Calculated properties

* SiO2: α-quartz with 1 B and 2 N added, and 1 O and 1 Si removed, structure ef3619: PBEsol total energy change from the initial state 0.31 eV
* GaN: GaN with 1 C, 1 Mg and 1 H added, and 1 Ga and 2 N removed, structure 27edab: PBEsol total energy change from the initial state -0.35 eV
* Si: the Si(001) surface with 1 B, 1 Cl and 2 H added, structure 3a66ed: PBEsol total energy change from the initial state -3.25 eV
* HfO2: polar orthorhombic HfO2 with 1 Al and 3 H added, and 1 Hf removed, structure 920df9: PBEsol total energy change from the initial state -1.01 eV
* SiC: 4H-SiC with 1 C, 1 O and 1 P added, in charge state −1, structure b5e0f6: r2SCAN total energy change from the initial state -0.88 eV